[r²SCAN ΔSCF on HSE06 geometries] nitrided SiO2 film on the polar 4H-SiC surfaces, Si atom (bonded to 4 C at 1.79 to 1.96 Å; 1.8 Å from the defect's centre; 1.4 Å into the 4H-SiC from the interface at the C face (000-1) of 4H-SiC) at a C dangling bond (backed by three Si) (charge -1; 0.9 Å into the 4H-SiC from the interface at the C face (000-1) of 4H-SiC) in a stack (remark: atoms' shifts narrowly missed their lab check; one small model of the interface; the frozen core made Si's shifts 12% too large in test molecules): EB(Si 2p) − ⟨EB⟩(Si 2p inside defect-free 4H-SiC) = -0.69 eV